DFT results

- c-In2O3, boron incorporated on the indium sublattice (B_In), C2-symmetric In site, charge +2, B relaxed off the site, no free-carrier scattering: HSE06 (partly with r2SCAN force constants) + T-matrix and Boltzmann transport (remark: the same calculation in r2SCAN missed its lab check on dopants that give free carriers; the defect's scattering is probably a little low; rough, as it's largely extrapolated to long waves) lattice thermal conductivity at 300 K (1e21 defects/cm³) 4.92 W/(m K)